{"compound": "tetragonal barium calcium tungsten oxide BaCaW₂O₈", "space_group": "I4̄", "method": "PBE", "remark": "doubtful", "m_e* [m_0]": 1.88}
{"compound": "rhombohedral Mg₂Zn₃S₃Se₂", "space_group": "R3m", "method": "PW91", "m_e* [m_0]": 0.18}
{"compound": "cubic cesium rubidium hydride Cs₃RbH₄", "space_group": "Pm3̄m", "method": "PBE", "m_e* [m_0]": 0.49}
{"compound": "monoclinic Ge₂Bi₂Se₅", "space_group": "Cm", "method": "PBEsol", "m_e* [m_0]": 0.13}
{"compound": "CdZnAsPS6", "space_group": "P1", "method": "rev-vdW-DF2", "m_e* [m_0]": 0.26}
{"compound": "cubic intermetallic ZrTi₃Pd₄Sn₄", "space_group": "P4̄3m", "method": "PBEsol", "m_e* [m_0]": 0.76}
{"compound": "monoclinic Sn₂Ge₂S₃Te", "space_group": "Pm", "method": "rev-vdW-DF2", "m_e* [m_0]": 0.38}
{"compound": "trigonal Ca₄SbAsSe", "space_group": "P3m1", "method": "GLLB-SC", "m_e* [m_0]": 0.73}
{"compound": "trigonal Cd₆SeSTe₄", "space_group": "P3", "method": "LDA", "m_e* [m_0]": 0.05}
{"compound": "tetragonal RbK₃Se₂Br₁₂", "space_group": "P4̄m2", "method": "PBE", "m_e* [m_0]": 0.40}
{"compound": "monoclinic lanthanum tantalum niobium oxide La₂TaNbO₈", "space_group": "P2", "method": "TPSS", "m_e* [m_0]": 2.26}
{"compound": "Pb2Ge2SSeTe2", "space_group": "Pmm2", "method": "PBE", "remark": "doubtful: the gap is so narrow that the bands may be inverted", "m_e* [m_0]": 0.16}
{"compound": "trigonal Al₆AsP₂Sb₃", "space_group": "P31m", "method": "PW91", "remark": "doubtful: the gap is so narrow that the bands may be inverted", "m_e* [m_0]": 0.13}
{"compound": "Y2TaNbO8", "space_group": "P2", "method": "LAK", "m_e* [m_0]": 3.46}
{"compound": "PbGeO3", "space_group": "C2/m", "method": "LDA", "m_e* [m_0]": 0.61}
{"compound": "3R-MoS₂", "system": "nanosheet, 1 layer", "method": "LDA", "m_e* [m_0]": 0.46}
{"compound": "orthorhombic zirconium platinum sulfide ZrPtS₄", "space_group": "Imma", "method": "PBE", "m_e* [m_0]": 0.42}
{"compound": "rhombohedral Hf₃S₅Te", "space_group": "R3", "method": "LDA", "m_e* [m_0]": 0.48}
{"compound": "monoclinic Al₆PAs₅", "space_group": "Pm", "method": "PBEsol", "m_e* [m_0]": 0.31}
{"compound": "trigonal CaPbMg₄S₆O₂₄", "space_group": "P3̄", "method": "PBE", "remark": "doubtful", "m_e* [m_0]": 4.26}
{"compound": "trigonal Si₃GeO₈", "space_group": "P3", "method": "AM05", "m_e* [m_0]": 0.66}
{"compound": "monoclinic yttrium scandium niobium oxide YScNb₂O₈", "space_group": "P2", "method": "r2SCAN+D3(BJ)-ATM", "remark": "doubtful", "m_e* [m_0]": 3.25}
{"compound": "tetragonal In₄AlP₂As₃", "space_group": "I4̄m2", "method": "vdW-DF-cx", "m_e* [m_0]": 0.04}
{"compound": "Ge4SnSiN8", "space_group": "Pm", "method": "PBE+D3(BJ)", "m_e* [m_0]": 0.25}